Crystal, Symmetry, Case, Functional, Remark, Result
unmodified anatase TiO2(101), -, "etch step CH3Cl(g) → CH3 (on 1 O) + Cl (on 1 Ti) (CH3Cl breaking its C-Cl bond), 1.16 nm² surface cell", transition-state theory on rev-vdW-DF2//r2SCAN+rVV10, not checked against measurements, "log10 of the reaction rate per free site (s⁻¹) from the gas at 1 Torr and 25 °C -16.3; log10 of the reaction rate per free site (s⁻¹) from the gas at 1 Torr and 250 °C -8.6; log10 of the reaction rate per free site (s⁻¹) from the gas at 1 Torr and 600 °C -4.3; log10 of the surface reaction rate constant in s⁻¹ at 25 °C, from the adsorbed state -13.5; log10 of the surface reaction rate constant in s⁻¹ at 250 °C, from the adsorbed state -2.6; log10 of the surface reaction rate constant in s⁻¹ at 600 °C, from the adsorbed state 3.2"
adsorbate cyclo[C(CH2CH3)CH2CH2CH2CH] on a NiSi(111) slab with Ni and Si both in the terminating layer, -, -, rev-vdW-DF2, this method missed its lab check, adsorption energy ΔE_ads (exothermic negative) -1.64 eV; formation energy referenced to gas-phase CH4 and H2 4.24 eV
MoSi2 (moly disilicide), No. 139, "cleavage fracture on (112) planes, C11b structure, cleaved between layers 0.67 Å apart, both surfaces Si-terminated", RPBE on rescaled r2SCAN geometries, not checked against measurements, "relaxed work of separation W_sep in the 1×1 surface cell (both surfaces combined) 4.47 J/m²; rigid W_sep (both faces together, unrelaxed) 4.96 J/m²; rigid-block cohesive strength estimated at the separation of maximum traction in r2SCAN 39.0 GPa"
Ga-substituted Al0.75Sc0.25N in the rocksalt structure (Ga cation-site fraction 50%), -, "zero stress, one Ga24Sc12Al12N48 special quasirandom structure (SQS)", HSE06 on r2SCAN+rVV10 geometries, this method missed its lab check, calculated band gap (counting any defect levels) 3.4 eV
reaction Ru(acac)2(CO)2(g) + 2 SiH4(g) → Ru(s) + 2 SiH3OC(CH3)(CHC(CH3)(O))(g) + 1/4 Hacac(g) + 3/4 CO2(g), -, "Hacac: acetylacetone (enol), acac: acetylacetonate", rev-vdW-DF2, "this method missed its lab check, putting depositions too far uphill", electronic contribution to the reaction energy -1.30 eV; reaction Gibbs energy at 200 °C with all gaseous species at partial pressures of 1 bar -1.23 eV; reaction Gibbs energy at 300 °C with all gaseous species at partial pressures of 1 bar -1.25 eV; reaction Gibbs energy at 400 °C with all gaseous species at partial pressures of 1 bar -1.28 eV
Si dangling bond back-bonded to two N and one O near the Si4O5N2/Si(001) interface, -, "1.9 Å into the amorphous Si4O5N2 from interface 1, total charge 0, reaction: Si-H + H′2 → Si-H′ + HH′", HSE06, one path at one site in one model; not checked against measurements, "activation energy of the forward reaction 2.76 eV; Ea,rev 2.78 eV; energy change of the reaction (products minus reactants) -0.02 eV"
the gas-phase ion-pair formation e⁻ + SOI2 → SI2⁺ + O⁻ + e⁻, -, -, B2GP-PLYP-D3(BJ)//ωB97X-D3(BJ), not checked against measurements, "Eth (thermochemical, 0 K) 11.05 eV"
a-MoO3 surface (4.1 OH nm⁻²) representing the native oxide of molybdenum, -, "reaction OH* + H2 → H* + H2O, 1.46 nm² supercell", ωB97M-V//r2SCAN+rVV10, not checked against measurements; one patch of a glass that a learned potential made; other bonds change too, "reaction energy to the fully separated products, referenced to the separated reactants 2.00 eV; E_des of the gaseous product 0.88 eV"
the 180° domain wall on (010) in polar orthorhombic (Pca21) Hf0.375Zr0.625O2, -, "with the tetragonal pattern reversed and the polar layers in register, which is locally Pbca, one random arrangement of 168 sites", HSE06 on r2SCAN+rVV10 geometries, not checked against measurements, "domain wall energy 0.0 mJ/m²; mean barrier for the wall to move one step, held flat (with oxygen crossing the cation plane) 264 mJ/m²"
an isolated pair of neutral Ne and Tl atoms, -, "lowest electronic state found, relative to the separate atoms", scalar-relativistic PBE0, not checked against measurements, interaction energy ΔE_int at 0.25 Å 7792.0 eV; interaction energy ΔE_int at 0.3 Å 5008.7 eV; interaction energy ΔE_int at 0.35 Å 3380.9 eV; interaction energy ΔE_int at 0.4 Å 2372.8 eV; interaction energy ΔE_int at 0.45 Å 1707.8 eV; interaction energy ΔE_int at 0.5 Å 1249.3 eV
transition state of the gas-phase reaction CoCp(CO) + Si(OH)(CH3)(OSiH3)2 → CoH(OSi(CH3)(OSiH3)2)Cp(CO), -, triplet path; second reactant: a molecular model of a silanol beside a methyl; surface modeled: a low-k organosilicate, ωB97X-D3(BJ), -, interatomic distance R(H-O) of the cleaving bond 1.57 angstrom; bond order (Mayer) of the H–O bond undergoing cleavage 0.13; length of the forming Co–H bond 1.47 angstrom; Mayer bond order of the incipient Co···H bond 0.66; length of the forming Co–O bond 1.94 angstrom; Mayer bond order of the incipient Co···O bond 0.59
conversion of aqueous [Cu(NO3)(H2O)5]⁺ and NO3⁻ into dissolved [Cu(NO3)2(H2O)4] plus H2O, -, "ligand, in any protonation state: nitrate", r2SCAN-D4/SMD//B3LYP-D4 with 12 explicit outer waters, the same calculation in ωB97M-V/SMD missed its lab check; the method's mean absolute error on like measurements is 1.9 log units, log10 of the stability constant at 25 °C 1.3
loss of Cl⁻ from OsOCl on gas-phase electron attachment to leave neutral OsO, -, -, B2GP-PLYP-D3(BJ)//ωB97X-D3(BJ), not checked against measurements; a ground state's spin is unsure; lacks the spin-orbit correction, "Eth (thermochemical, 0 K) 0.98 eV"
"amorphous mixed oxide of indium, gallium and zinc in the atomic proportions 2:1:1", -, "In atom (bonded to 6 O; 3.40 Å from the defect) at an O vacancy holding two H (charge 0; as two H on metals; the missing O was bonded to 1 In, 1 Ga and 2 Zn; nearest metals In at 1.9 Å, Ga at 2.0 Å, Zn at 2.1 Å, Zn at 2.2 Å and Zn at 3.6 Å)", LAK on r2SCAN geometries, "such values missed their lab check, which had only other elements; a learned potential made the glass", C_Q (e²qQ/h) of ¹¹⁵In -312 MHz
surface reaction CH3CO_ads → CH3_ads + CO_ads over Rh(211), -, -, harmonic transition-state theory on optB88-vdW//rev-vdW-DF2, the same calculation in rev-vdW-DF2 missed its lab check on barriers, "log10 kf(200 °C) in s⁻¹ 4.6; log10 kf(300 °C) in s⁻¹ 6.1; log10 kf(400 °C) in s⁻¹ 7.1; log10 of the reverse rate constant in s⁻¹ at 300 °C, per site at unit coverages 0.0"
[Ta(C6H4O2)2(OH)(H2O)2] species in an aqueous medium, -, "pentagonal bipyramidal, singlet, ligand bound by 4 phenolic O; ligand, in any protonation state: catecholate", B3LYP-D4/C-PCM with no outer waters, -, shortest bond length from Ta to the ligand's phenolic O 2.033 Å; longest bond length from Ta to the ligand's phenolic O 2.061 Å; d(Ta–OH) 1.926 angstrom; Ta–OH₂ distance 2.239 angstrom
gas-phase ion-pair formation e⁻ + nBuSH → CH2CH2SH⁻ (as loosely held pieces) + C2H5⁺ + e⁻, -, parent molecule: 1-butanethiol, PBE0-D3(BJ)//ωB97X-D3(BJ), not checked against measurements, "Eth (thermochemical, 0 K) 9.92 eV"
PdMg2Sr, No. 63, "r2SCAN cell and atomic positions, with b > c > a", r2SCAN + Boltzmann transport with a constant mean free path, "this method missed its lab check; a component's sign depends on the scattering that is assumed; the bands' parts of the mean Hall coefficient nearly cancel, so unequal scattering could change even its sign; so anisotropic that a polycrystal's value can lie far from the mean", "normal Hall coefficient at 295 K (low field along a, negative for n-type conduction) -0.950 ×10⁻¹⁰ m³/C; ordinary Hall coefficient for B ∥ b and ωcτ ≪ 1 at 295 K (RH < 0 for electrons) -3.23 ×10⁻¹⁰ m³/C; low-field ordinary RH (295 K, H ∥ c) 0.041 ×10⁻¹⁰ m³/C; direction-averaged ordinary low-field Hall coefficient RH at 295 K (negative for electrons) -1.38 ×10⁻¹⁰ m³/C"
the reaction CH3N(CH3)CCH* → N(CH3)2* + CHC* on Al/Ni-terminated NiAl(110), -, -, r2SCAN+rVV10//rev-vdW-DF2, not checked against measurements, energy of reaction with all species adsorbed separately 0.24 eV
pair of neutral Na and Ru atoms in vacuum, -, "lowest-energy state found, with respect to the isolated atoms", scalar-relativistic PBE0, not checked against measurements, interaction energy ΔE_int at 0.2 Å 9021.7 eV; interaction energy ΔE_int at 0.25 Å 5551.7 eV; interaction energy ΔE_int at 0.3 Å 3615.2 eV; interaction energy ΔE_int at 0.35 Å 2483.0 eV; interaction energy ΔE_int at 0.4 Å 1780.8 eV; interaction energy ΔE_int at 0.45 Å 1305.0 eV
gas-phase dissociative ionization e⁻ + InMe(NH2)2 → In(NH2)2 + CH3⁺ + 2 e⁻, -, -, CCSD(T)//ωB97X-D3(BJ), not checked against measurements, "Eth (thermochemical, 0 K) 12.56 eV"
InP (indium monophosphide), -, "Si interstitial defect, 1E20 defects/cc, defect charge +2, free-carrier scattering off", PBEsol (partly with r2SCAN force constants) + T-matrix and Boltzmann transport, the same calculation in r2SCAN missed its lab check on dopants that give free carriers; the defect's scattering is probably a little low, "κL (300 K, boundary MFP 20 nm) 3.08 W m-1 K-1; κL (300 K, boundary MFP 100 nm) 6.12 W m-1 K-1; κL (300 K, boundary MFP 1000 nm) 12.5 W m-1 K-1"
junction between the titanium-terminated (111) face of rock-salt TiN and the (111) face of face-centered cubic aluminum, -, "stack given from the bottom up, maximum strain 3%, parallel close-packed rows", LAK + Landauer transport, the same calculation in r2SCAN missed its lab check on sharp joins of pure metals; an idealized interface, resistance–area product (RA) 2.35 fΩ m²; average interface reflection coefficient for electrons coming from the TiN below 75.5 %; mean electron reflection probability for incidence from the upper Al 75.0 %; conductance per area from the Landauer formula 0.3204 ×10¹⁵ S/m²
"B-substituted Al0.67Sc0.33N in the layered hexagonal phase, kept flat, with B at 4.17% cation-site occupancy", -, "zero stress, one Al30Sc16B2N48 special quasirandom structure (SQS)", r2SCAN+rVV10, -, average AIM (Bader) charge of Al 2.51 e; average AIM (Bader) charge of Sc 1.88 e; average AIM (Bader) charge of B 2.19 e; average AIM (Bader) charge of N -2.29 e
dissociation of PtF2 into PtF and F in the gas phase, -, -, r2SCAN-D4//ωB97X-D3(BJ), not checked against measurements, bond dissociation energy at 0 K 5.10 eV
gaseous CCl4, -, name: carbon tetrachloride, CCSD(T)//ωB97X-D3(BJ), not checked against measurements; spin-contaminated, VDE at the anion's greatly elongated equilibrium geometry 2.87 eV
clean TiN (100) facet, -, "bis(cyclopentadienyl)dihydridomolybdenum adsorbed on a full inhibitor layer of acetic acid (bound by AcOH → C2H3O2* + ½ H2; 5.6 per nm²), cell footprint 1.78 nm², gas pressure set to 10 Pa", transition-state theory on rev-vdW-DF2//r2SCAN+rVV10, not checked against measurements; with estimated vibrations, "base-10 logarithm of the equilibrium fractional coverage of the intact adsorbate at 250 °C, without reactions -9.9"
"NH2/NH-terminated amorphous Si3N4 (4.3 NH2/nm², 4.3 NH/nm²)", -, "reaction Mo(CO)6 → Mo(CO)5* + CO at a full inhibitor layer of HCOOH (bound by HCOOH + NH2* → CHO2* + NH3; 4.3 per nm²), 1.16 nm² supercell", r2SCAN+rVV10, an unconfirmed saddle; one patch of a glass that a learned potential made; the slab has a lower form, QTAIM charge of the reacting N atom at the transition state -1.97 e; QTAIM charge of the reacting Mo atom at the transition state 1.43 e; QTAIM charge of the reacting C atom at the transition state 1.13 e
otherwise H-terminated Si(001)-2×1, -, "band of the scissor of GeH2 bonded to two Si (one mode per cell) at the reacting site before the step Cl* + H* → HCl(g) (with one atom from each of two neighbouring top atoms that aren't dimerised (GeH-Cl and GeH-H); each site atom also has an outer H), cell area 2.4 nm²", rev-vdW-DF2, not checked against measurements, out-of-plane IR intensity per cell 13 km/mol
In2O3 in the amorphous state, -, "O atom (neighbours In at 2.15 Å (which has 5 O), In at 2.15 Å (5 O), In at 2.18 Å (5 O), In at 2.41 Å (5 O)), no defects, quench #2, broadening = 1 eV, energy calibrated to expt. ZnO peak", r2SCAN with half a core hole, such values missed their lab check; a learned potential made the glass, rising-edge energy at 0.25 Mb in the O K-edge absorption spectrum 531.08 eV; normalized first moment of the O K-edge XAS spectrum over 528–548 eV 538.49 eV; O K-edge XANES peak energy (peak 1 of 3) 532.9 eV; O K-edge NEXAFS peak energy (2nd peak out of 3) 538.5 eV; O K-edge XANES peak position (peak 3 of 3) 544.6 eV
the gas-phase dissociative ionization e⁻ + Mo(NtBu)H → Mo(NtBu)⁺ + H + 2 e⁻, -, -, B2GP-PLYP-D3(BJ)//ωB97X-D3(BJ), not checked against measurements; spin-contaminated, "Eth (thermochemical, 0 K) 8.92 eV"
"SiO2(101) (α-cristobalite, single SiOH: 4.9 nm⁻²)", -, "adsorbed product of the step O-W(NtBu)2(NMe2)* + H2O → O-W(NtBu)2(OH)* + HNMe2 (earlier: W(NtBu)2(NMe2)2 binds at O-H and loses NMe2 as HNMe2), at a coverage of 0.61/nm²", r2SCAN on r2SCAN+rVV10 geometries, the product may have lower forms, change in the vacuum energy level from the adsorbate-free to the adsorbate-covered surface -0.34 eV